Calculated properties

[transition-state theory on optB88-vdW//r²SCAN+rVV10] amorphous SiO2 with 4.1 OH per nm², MoOCl4 adsorbed on a full inhibitor layer of acetic acid (bound by AcOH + OH* → C2H3O2* + H2O; 3.4 per nm²), 1.45 nm² cell (remark: not checked against measurements; one patch of a glass that a learned potential made; the slab has a lower form; with estimated vibrations): Arrhenius activation energy for molecular desorption (400 °C) = 1.16 eV, base-10 logarithm of the rate constant for desorption of the intact molecule in s⁻¹ at 250 °C = 6.9, base-10 logarithm of the rate constant for desorption of the intact molecule in s⁻¹ at 400 °C = 9.4, base-10 logarithm of the rate constant for desorption of the intact molecule in s⁻¹ at 550 °C = 11.0